According to SevenNet-l3i5+D3(BJ) (machine-learned potential), a phosphorus substitutional on sulfur (P(S)) (site 1 of 3) in triclinic Be₂Zn₄S₃Se₃ (P1, no. 1) (1 in 9) has a substitution energy E_sub of 2.20 eV.
At the GGA-PBE level, trigonal CSi₃(112̄0) (P3m1, no. 156) (3.4 Å film) shows an EA of 4.44 eV.
According to r2SCAN0+D4, α-quartz silica(0001) (P3₂21, no. 154) (12.7 Å film) has an EA of 3.61 eV. As measured, SiO2 (phase not stated) has an electron affinity of 0.9 eV.
According to SevenNet-l3i5 (machine-learned potential), orthorhombic GaAl₄Sb₅ (Imm2, no. 44) has an average volume per atom of 30.2 Å3/atom.
According to r²SCAN, 2H-germanium(0001) (6.6 Å film, hydrogen-capped) has a z_max − z_min of the non-H nuclei in the slab of 4.036 Å and a minimum pair distance r_min (H atoms omitted) of 2.438 Å.
According to GGA-PBEsol, a neutral native indium interstitial (Inᵢ) in orthorhombic In₃SbBi₂ (Pmm2, no. 25) (24-atom cell) has a greatest distance moved by any host atom of 1.585 Å.
At the WC level, B2 cesium bromide(110) (9.0 Å film) shows a calculated direct gap Eg,dir of 3.977 eV. Experiment gives bulk CsBr (Pm-3m) a band gap of 7.3 eV.
At the GGA-PBE level, cubic Li₃As (lithium arsenide) (Fm3̄m, no. 225) shows a formation energy of -0.69 eV atom⁻¹. Experiment gives Li3As (P63/mmc) a formation enthalpy of -340 kJ/mol, or -0.881 eV/atom.
According to GGA-PBE, tetragonal WGeSi(110) (I4mm, no. 107) (9.3 Å film) has a surface energy per unit area of 1.92 J/m2.
At the GGA-PBEsol level, the (110) surface of CoNi (P4/mmm) (3.5 Å film) shows a vacuum work function of 4.92 eV.
According to MACE-MPA-0 (machine-learned potential), a neutral Nb vacancy in ilmenite-type LiNbO3 (R-3) (40-atom cell, from the pure elements) has a formation enthalpy of 13.15 eV.
According to HSE06@PBE, triclinic GeCSi₄(110) (P1̄, no. 2) (13.8 Å film) (remark: doubtful: the step to a band edge, which was taken from another method's bands, may not hold here) has an ionization potential of 4.99 eV.
According to GGA-PBE, neutral tantalum on the molybdenum site (Ta(Mo)) (next to 8 Al, 3 Cu and 1 Mo) in monoclinic TaMo₂Cu₂Al₆ (Cm, no. 8) (33-atom cell, from the pure elements) has a formation enthalpy of 0.07 eV.
According to SevenNet-l3i5 (machine-learned potential), orthorhombic HfTiSi₄ (Amm2, no. 38) has a formation energy of -0.59 eV atom⁻¹.
According to PET-OMat-S (machine-learned potential), Zr3Sn3N8 (R-3m) has an average volume per atom of 13.8 Å3/atom.
At the GGA-PBE level, vacancy-ordered double perovskite cesium tellurium chloride(111) (18.1 Å film) shows an ionization potential of 6.28 eV.
According to r²SCAN, Cl substituting for C in V2AlC MAX phase (P63/mmc) (25% Cl) has a lattice parameter a of 2.873 Å, a lattice constant c of 13.91 Å, a ⟨dNN⟩ (dopant site, 6-fold coordination) of 2.523 Å and a per-atom volume change ΔV/V0 of 5.042 %.
According to PBE+D3(BJ), LiS (P-62m) (remark: doubtful: it includes the strain energy of another functional's geometry) has a formation energy of -1.05 eV atom⁻¹.
According to revPBE+D3(BJ), an isolated sheet of trigonal In₂SeS (P3m1, no. 156) (1 layer) (remark: doubtful) has an ionization potential of 6.09 eV.
At the MACE-MPA-0 (machine-learned potential) level, a neutral In-on-Sb antisite in InAlPSb (P-4m2) (32-atom cell, from the pure elements) shows a formation enthalpy of 1.13 eV.
According to GGA-PBEsol, B1 silver chloride(001) (10.9 Å film) has an ionization potential of 5.45 eV. Experimentally, AgCl (Fm-3m) has an ionisation energy of 6 eV (photoemission threshold).
According to r2SCAN+rVV10, a gold substitutional on nickel (Au(Ni)) in tetragonal CoNiSi₄ (P4/mmm, no. 123) (1 in 4) has a density of electronic states g(E) within roughly 0.4 eV on either side of the Fermi level of 0.159 states/eV per atom.
At the PBEsol+D3(BJ) level, tetragonal Ga₃As₂Bi(100) (I4̄m2, no. 119) (4.2 Å film) shows an ionization potential of 4.33 eV.
At the GGA-PBE level, hexagonal Nb₃Te₄(0001) (P6₃/m, no. 176) (7.3 Å film) shows a density of electronic states g(E) within roughly 0.2 eV on either side of the Fermi level of 0.719 states/eV per atom.